Simulation summary

| Formula | Symmetry | System | Functional | Remark | Result |
|---|---|---|---|---|---|
| an O vacancy in amorphous Ga-Zn oxide (Ga:Zn = 1:5) | - | 150-atom sample no. 1 | r2SCAN + transition-state theory | a learned potential made the glass; not checked against measurements | log D (base 10, D in cm²/s) for the +2 charge state at 100 °C -20.5; log D (base 10, D in cm²/s) for the +2 charge state at 200 °C -16.5; log D (base 10, D in cm²/s) for the +2 charge state at 300 °C -13.8; log D (base 10, D in cm²/s) for the +2 charge state at 400 °C -12.0 |
| interstitial H near the interface of GeO2 on Ge(001) | - | 0.1 Å into the Ge from interface 2, bonded to 1 O at charge +1, bonded to 1 O at charge -1 | HSE06 | one site in one model; the H stays a proton, with its electrons on the stack's own atoms | integrated spin density in charge state 0 1 Bohr magnetons; minimum bond length at the H atom (H–O bond), charge state 0 0.961 Å; intrinsic atomic orbital (IAO) partial charge of H in charge state 0 0.40 e; largest local magnetic moment by Hirshfeld analysis, on Ge, charge state 0 0.43 Bohr magnetons |
| wurtzite GaN | - | Fe_Ga-Zn_Ga, charge 0, spin 2, about C1 symmetry, nucleus: Ga with 4 N at 1.94 to 1.98 Å, 3.2 Å from the atom with the most spin | r2SCAN on HSE06 geometries | - | e²qQ/h for ⁶⁹Ga 11.5 MHz; local spin population from Voronoi analysis 0.012 electrons |
| reconstructed amorphous SiO₂ with free OH, plus 5.5 HF per nm² | - | recoil ejection of SiF2(OH) from the surface, kick along the outward normal to the group SiF2(OH) as a whole, which has 1 Si-O bond to the surface and whose Si lies 1.40 Å below the highest atom, 1.45 nm² cell at 0 K | r2SCAN+rVV10 on r2SCAN geometries | not checked against measurements; a learned potential made the glass | ΔE for removal of neutral SiF₂(OH) to infinity (all atoms frozen) 7.73 eV |
| Aurivillius-phase SrBi2Ta2O9 | Cmc21 | interstitial Au, in the growth that favours it most, with chemical potentials relative to the elements of 0 eV for Au | r2SCAN with HSE06 band edges | a lower state may be missing; not checked against measurements | E_f(q = +4, E_F = E_VBM) -3.48 eV; E_f(q = +3, E_F = E_VBM) -2.67 eV; E_f(q = +2, E_F = E_VBM) -0.58 eV; E_f(q = +1, E_F = E_VBM) 0.71 eV; E_f(q = 0, E_F = E_VBM) 4.36 eV; E_f(q = -1, E_F = E_VBM) 7.06 eV |
| OH-terminated amorphous InGaZnO₄ (6.9 OH nm⁻²) | - | band of the Al-O stretch of OH bonded to Al and In (2 modes per cell) at the reacting site before the step O-H* + O-AlMe2* → (O)2AlMe* + CH4 (earlier: AlMe3 monomer binds at O-H and loses Me as CH4), 1.2 nm² cell | PBEsol | such values missed their lab check in r2SCAN+rVV10; one small patch, and a learned potential made the glass | intensity-weighted mean harmonic frequency 507 cm⁻¹ |
| the gas-phase ligand exchange NiH(tmeda)Cl + AlH3 → NiH2(tmeda) + AlH2Cl | - | tmeda: tetramethylethylenediamine | ωB97X-D3(BJ) | a ground state's spin is unsure | entropy of the singlet transition state for step 2 of 2 relative to the separated reactants at 298 K and 1 bar -176.7 J/(mol K); ΔZPVE (TS minus isolated reactants, singlet PES, step 2 of 2) 14.0 kJ mol⁻¹ |
| amorphous Ga2O3 | - | O atom (bonded to 3 Ga; 3.61 Å from the defect) at an O vacancy holding one H (charge -1; as H on metal; the missing O was bonded to 3 Ga; nearest metals Ga at 1.6 Å, Ga at 1.9 Å, Ga at 2.1 Å, Ga at 3.2 Å and Ga at 3.4 Å) | HSE06 on r2SCAN geometries | such values missed their lab check; a learned potential made the glass; metals trap two of the electrons | C_Q (e²qQ/h) of ¹⁷O 4.73 MHz |
| amorphous In-Ga oxide (In:Ga = 3:1) | - | O atom (neighbours In at 2.17 Å (which has 5 O), In at 2.19 Å (5 O), In at 2.26 Å (4 O), In at 2.32 Å (5 O); 2.41 Å from the defect) at an O vacancy (charge 0; the missing O was bonded to 3 In; nearest metals In at 1.6 Å, In at 1.8 Å, In at 2.3 Å, Ga at 3.6 Å and In at 3.8 Å) | LAK with a full core hole on r2SCAN geometries | such values missed their lab check; a learned potential made the glass | O K-edge XAS onset shift vs. the same atom in the defect-free structure -0.39 eV; O K-edge absorption centroid shift relative to the same atom without the defect -0.15 eV |
| bare Si(100), with buckled dimers (p(2×2)) | - | one impact of a neutral 25 eV H atom, incident along the normal, on a line that passes 1.79 Å from Si at the top and 0.84 Å from Si 1.4 Å below the top, slab at 0 K, depths below the host's highest atom, negative above it | r2SCAN molecular dynamics | the pseudopotentials make the closest collision's repulsion too low; one trajectory, not a mean | distance of the incident particle from the nearest target atom 60.9 fs into the simulation 3.07 Å |
| SiO₂ on polar-face GaN | - | N atom (bonded to 1 Ge at 1.89 Å and 3 Ga at 1.91 to 1.98 Å; bonded to the added Ge; 1.6 Å into the GaN from the interface at the Ga face (0001) of GaN) at a Ga dangling bond (backed by three N) with Ge in place of the Ga (charge +1; spin moment 1 μB; 0.7 Å into the GaN from the interface at the Ga face (0001) of GaN) in a stack | HSE06 ΔSCF | atoms' shifts narrowly missed their lab check; one small model of the interface; the mean of any spin-split line | change in the same atom's N 1s binding energy on introducing the defect 1.08 eV |
| rutile TiO₂ | - | Re_Ti center, charge 0, spin 3/2, about D2h symmetry, nucleus: Ti with 6 O at 1.93 to 1.99 Å, 3.57 Å from the atom with the most spin, mean of 4 alike | r2SCAN on HSE06 geometries | not checked against measurements | quadrupole coupling constant eQV_zz/h for titanium-47 -14.5 MHz |
| non-crystalline Ga-Zn oxide of metal composition Ga:Zn = 1:2 | - | Zn atom (bonded to 5 O; 3.90 Å from the defect) at an O vacancy holding one H (charge +1; as H on metal; the missing O was bonded to 1 Ga and 3 Zn; nearest metals Ga at 1.7 Å, Zn at 2.2 Å, Zn at 2.3 Å, Zn at 2.6 Å and Zn at 3.4 Å) | r2SCAN | not checked against measurements; a learned potential made the glass; without the cell's charged background, about 0.2 eV higher per unit of positive charge; with the core hole its sign may differ | initial-state Zn 1s core-level shift (CLS) from the mean Zn binding energy in the defect-free film 0.02 eV; initial-state Zn 1s core-level binding energy shift relative to the same atom in the defect-free structure 0.04 eV |
| the reaction CH3OH* → CH3O* + H* on Rh(111) precovered with 1.3 hfac per nm² | - | 1.57 nm² cell, hfac: hexafluoroacetylacetonate | rev-vdW-DF2 | this method missed its lab check on clean surfaces' barriers; the barrier may be too high, as the path starts above the reactants' lowest state; the clean surface's cell may differ in width | E_TS(covered) − E_TS(clean), both relative to the gas phase -0.04 eV |
| wurtzite AlN | P6₃mc | V_N-Hᵢ, charge -1, C1 but nearly Cs symmetry | HSE06 at r2SCAN's lattice | - | average H–Al bond length over 2 bonds to the defect H 1.638 Å |
| GaF₃ in amorphous form | - | ligand transfer F* + Sn(acac)2 → acac* + SnF(acac), which hands acac to a top Ga atom (originally bonded to 5 F), 1.39 nm² cell | RPBE//r2SCAN+rVV10 | r2SCAN+rVV10 missed its lab check on barriers; a lower path may exist; a more strongly bound state lies off this path; one site of one small amorphous model | maximum energy climb along the path through desorption, from any state to a later one 1.16 eV |
| N in place of O at the (011) twin boundary in m-HfO₂ | - | most stable site, charge -1, one solute atom per 1.13 nm² | r2SCAN | no finite-size charge correction; the two grains differ in potential | r_min(N–Hf) measured from the solute 2.08 Å; r_min(N–O) measured from the solute 2.63 Å; Bader charge of the nitrogen solute -1.76 e; site volume of the N solute from Voronoi tessellation 12.0 Å3 |
| non-crystalline Ga-Zn oxide of metal composition Ga:Zn = 2:1 | - | Zn atom (neighbours O at 1.91, 1.96, 1.98 and 2.14 Å; nearest metal Ga at 3.17 Å; 2.46 Å from the defect) at interstitial H (charge +1; as a hydroxyl; nearest metals Ga at 2.4 Å, Zn at 2.5 Å, Zn at 2.6 Å, Ga at 2.8 Å and Ga at 3.1 Å) | LAK on r2SCAN geometries | such values missed their lab check; a learned potential made the glass | QCC C_Q for Zn-67 -22.5 MHz; quadrupolar asymmetry 0.89 |
| hydroxylated α-Al2O3(0001), with 15.3 bridging OH per nm² | - | band of the skeletal bend at C bonded to O and Ru (mixed with the skeletal bend at Ru bonded to six C and O; the higher in wavenumber of 2 such; one mode per cell) at the reacting site after the step Ru(chd)(CO)3 → Ru(chd)(CO)2* + CO (chd = 1,3-cyclohexadiene), 1.4 nm² cell | PBEsol | not checked against measurements; the product may have lower forms; less sure, as it couples to atoms that were held | integrated IR absorption intensity per cell, polarised along the surface normal 0.2 km/mol |
| polar orthorhombic (Pca21) HfO₂ with Y on 6.25% of the cation sites and compensating vacancies on 1.56% of the O sites | - | (001) film at +1% biaxial strain, one quasi-random Hf30Y2O63 cell, uniform polarization reversal with the polar and spacer layers swapping roles | r2SCAN | the same calculation in r2SCAN+rVV10 missed its lab check; real films switch at far lower fields | intrinsic coercive field for forward switching, from the steepest slope of the energy path 22.6 MV/cm; E_c,int from the path's maximum slope, backward direction 19.5 MV/cm |
| wurtzite ZnO | P6₃mc | Ag_Zn center, in its lowest form at each charge | r2SCAN | not checked against measurements | charge-state -1 relaxation volume, Fermi level pinned to the valence band edge 6.5 Å3; relaxation volume at charge -1, Fermi level at the bottom of the conduction band 4.9 Å3; dE_f/dε_∥ ((001) biaxial strain, tension positive, charge state -1, E_F = E_VBM) -48 meV/%; slope of defect formation energy vs. tensile strain, uniaxial stress along [100], charge -1, Fermi level at the valence band edge -13 meV/% |
| adsorbate-free Ru(0001) | - | O atom (bonded to P, and to Ru of the surface) of intact adsorbed BuPO3H2, coverage 0.63 per nm² | RPBE ΔSCF on r2SCAN+rVV10 geometries | not checked against measurements | core-level O 1s binding-energy shift (relative to O bonded to P in gaseous BuPO3H2, after adding the adsorbate-free surface's work function) -0.39 eV |
| first transition state of the Si-N bond-breaking wet-etch reaction of SiH(OH)₂-NHSiH₃ (SiN_x cluster model) with aqueous H₂PO₄⁻ | - | 3 further explicit waters, etchant at 1 mol/L, associative path; at this point: Si-O forms | B3LYP-D4/C-PCM | - | Si–N distance to the leaving group 1.843 Å; magnitude of the imaginary frequency ν‡ 136 cm⁻¹; interatomic distance r(Si-O) for the developing bond 2.355 Å; forming bond–leaving group bond angle 74 deg |
| cubic In₂O₃ | - | N_O-Ti_In, charge +3, spin 1/2, on the In site with 6 O at a mean 2.19 Å, about C1 symmetry, nucleus: Ti with 5 O at 1.94 to 2.00 Å and 1 N at 1.97 Å, part of the defect, 1.97 Å from the atom with the most spin | HSE06 | not checked against measurements | quadrupole coupling constant eQV_zz/h for titanium-47 45.4 MHz; η_EFG 0.76 |
| gas-phase reaction Al(CH3CH(CH3)O)(CH3)2 + B(OH)(OSiH3)2 → Al(OB(OSiH3)2)(CH3)2 + CH3CH(CH3)OH | - | second reactant: a molecular model of boron's hydroxyl; surface modeled: silica | ωB97M-V//ωB97X-D3(BJ) | not checked against measurements; the new group bends back onto the metal, which a surface may not allow | Δ_rH(298 K) -28.3 kJ mol⁻¹; Gibbs free energy of the products relative to the reactants at 100 °C and 1 bar -20.2 kJ mol⁻¹; Gibbs free energy of the products relative to the reactants at 200 °C and 1 bar -18.4 kJ mol⁻¹; Gibbs free energy of the products relative to the reactants at 300 °C and 1 bar -16.7 kJ mol⁻¹; Gibbs free energy of the products relative to the reactants at 400 °C and 1 bar -15.0 kJ mol⁻¹ |
| amorphous In-Ga-Zn oxide (In:Ga:Zn = 2:1:3) | - | O atom (bonded to 2 In and 1 Ga; 2.68 Å from the defect) at interstitial H (charge -1; as a hydroxyl; nearest metals Zn at 2.5 Å, Zn at 2.5 Å, In at 2.7 Å, Ga at 2.7 Å and Zn at 3.2 Å) | r2SCAN | such values missed their lab check; a learned potential made the glass; it may ionize in a larger cell; metals trap two of the electrons, and in HSE06 such forms are almost never as stable as charge +1 | C_Q (e²qQ/h) of ¹⁷O 4.68 MHz; quadrupolar asymmetry 0.57 |
| gas-phase silylation reaction RuCl₄ + SiHCl₃ → Ru(SiCl₃)Cl₃ + HCl | - | - | PW6B95-D3(BJ)//ωB97X-D3(BJ) | not checked against measurements; a ground state's spin is unsure | Δ_rH(298 K) -46.5 kJ mol⁻¹ |
| solid Cr(C9H14Si)2 (C9H14Si has SMILES C[Si](C)(C)c1ccccc1) | - | molecular crystal, space group P212121, 4 formula units per primitive cell | r2SCAN-D4//rev-vdW-DF2 | the same calculation in rev-vdW-DF2 missed its lab check on differences between like compounds | E_sub (no ZPE or thermal corrections) 109.1 kJ mol⁻¹; heat of sublimation at 298 K (approximated as static energy − 2RT) 104.1 kJ mol⁻¹; D4 dispersion contribution to the static sublimation energy 78.6 kJ mol⁻¹ |
| 4H-SiC | P6₃mc | Li_C center, 4H polytype, quasi-cubic (k) C site, charge +1, Li relaxed off the site, like an interstitial beside a vacancy | PBEsol (partly with r2SCAN force constants) + T-matrix | not checked against measurements; the defect's scattering is probably a little low; a charged defect's resonance can depend on the cell's size; from a small supercell, whose images affect the defect strongly; sensitive to a small gap between the defect's levels | minimum resonant phonon-scattering frequency, sharp or broad, from the phase shifts δ(ω) 4.8 THz |
| Ta3N5 | Cmcm | interstitial Pt | r2SCAN | - | Q_Bader(Pt), q = +4 0.99 e; Q_Bader(Pt), q = +2 0.45 e; Q_Bader(Pt), q = 0 -0.17 e |
| interstitial La atom in a-SiOₓ (x = 1.75) | - | charge +1, Fermi level at mid-gap, mean over cells' lowest sites | DD-PBE0 on r2SCAN geometries | not checked against measurements; the glass is a bond-switching model | solution energy relative to an isolated La atom -4.60 eV |
| polar orthorhombic (Pca21) ZrO2 with Si on 3.12% of the cation sites and Ce on 3.12% of the cation sites | - | stress-free, one quasi-random Zr30SiCeO64 cell, single domain, axis 1 the long one and 3 along the polarization as counted from fluorite | PBEsol | not checked against measurements; uncertain, as one strain is very soft | piezoelectric coefficient d33 -2.8 pm/V; piezoelectric coefficient d31 -3.3 pm/V; piezoelectric coefficient d32 -3.0 pm/V; piezoelectric coefficient d15 -4.3 pm/V; piezoelectric coefficient d24 13.1 pm/V |